DFT results

* calcium nickel silicide (CaNiSi2) (Cmcm): HSE06 (remark: doubtful: it includes the strain energy of another functional's geometry) enthalpy of formation -0.6 eV/atom
* CoNiSi (Pnma), (110) surface, 7.3 Å film: r2SCAN mean nearest-neighbour (NN) spacing 2.281 Å, geometric slab thickness excluding atomic radii 6.809 Å, minimum interatomic distance 2.240 Å
* orthorhombic silicon disulfide, Li_Si, 1 in 12: r2SCAN+D3(BJ) net magnetic moment of the simulation cell (spin only) 1 Bohr magnetons, highest spin moment of any atom 0.343 Bohr magnetons
* strontium calcium telluride (Sr4CaTe5) (I4/mmm): r2SCAN volume per atom 37 A^3/atom
* Au6Ag5Cu (Immm), (001) surface, 18.2 Å film: HSE06 N(E) within ~0.2 eV of EF 0.259 states/eV per atom
* Mg-In-Sn compound Mg2In9Sn (P4/mmm): HSE06 N(E) within ~0.4 eV of EF 0.391 states/eV per atom
* strontium platinum gallium germanide (SrPt2GaGe) (P4/nmm), Va_Sr^{0}, 30-atom cell: HISS N(E) within ~0.4 eV of EF 0.450 states/eV per atom
* sodium thallium chromium chloride (NaTl2CrCl6) (P-3m1), (10-10) surface plane, 6.0 Å film: r2SCAN+rVV10 net spin moment 0.3 μ_B/atom
* scandium lead zirconium oxide (Sc2PbZrO6) (Pmn21), Va_Zr^{0}, 40-atom cell: BEEF-vdW calculated HOMO-LUMO gap 1.173 eV
* nickel monoboride (NiB) (I41/amd), (1 1 0) surface plane, 4.1 Å film: r2SCAN+rVV10 N(E) within ~0.2 eV of EF 0.343 states/eV per atom
* Ta-Nb-Al compound TaNb3Al12 (P2/m), Ga_Al (site 1 of 6), 1 in 24: optB86b-vdW (remark: doubtful: it includes the strain energy of another functional's geometry) substitution energy 0.1 eV
* CaIn2S4 (I422): PBEsol effective mass of electrons 0.27 m_0
* Ti3C2O (C2/m), Va_Ti^{0} (site 2 of 2), 36-atom cell: PBEsol N(E) within ~0.4 eV of EF 0.295 states/eV per atom
* strontium manganese zirconium nitride (SrMnZrN3) (P21/m), (0 1 0) surface plane, 9.9 Å film: HSE06 (remark: doubtful) electron affinity χ 2.4 eV
* neptunium selenide (Np2Se5) (P42/nmc), (0 0 1) surface plane, 5.2 Å film: r2SCAN N(E) within ~0.2 eV of EF 0.484 states/eV per atom, spin polarization around the Fermi energy 78.82 %
* Y-Ni-Ga compound Y3Ni8Ga (Cm), Ga_Y^{0} (next to 1 Ga, 12 Ni and 3 Y), 36-atom cell, from the pure elements: MACE-MPA-0 (machine-learned potential) E_form 0.5 eV
* Ti3Se4 (P63/m), Ga substituting for Ti, 5.56% Ga: WC N(E) within ~0.4 eV of EF 0.673 states/eV per atom
* Sc-Zr-Ru-Co compound ScZrRuCo (F-43m), (1 1 0) surface plane, 6.7 Å film: r2SCAN work function 4.2 eV
* Y-Ni-Zn compound YNiZn3 (P21/m): HSE06 calculated Eg 0.0 eV
* (11-20)-oriented TiPo surface (P63/mmc), 7.4 Å film: HSE06 (remark: doubtful: it includes the strain energy of another functional's geometry) surface energy σ 0.4 J/m²
* L12 Cu3Pd (Pm-3m): r2SCAN+SOC N(E) within ~0.2 eV of EF 0.360 states/eV per atom, Fermi velocity averaged over the Fermi surface 7.290 10⁵ m/s
* Mg2CdZnS4 (I-42m), Ga substituting for Cd, 1 in 4: r2SCAN cell parameter a 5.672 Å, unit-cell edge length c 11.15 Å, avg. dopant–NN distance (4 neighbors) 2.491 Å, ΔV_atom/V_atom -0.231 %
* Ni-Au-Sn compound NiAuSn3 (P21/c), (0 0 1) surface plane, 8.4 Å film: HISS N(E) within ~0.2 eV of EF 0.250 states/eV per atom
* Ni-In compound Ni3In7 (Im-3m), Pb_In (4-fold site), 1 in 28: HSE06 N(E) within ~0.4 eV of EF 0.203 states/eV per atom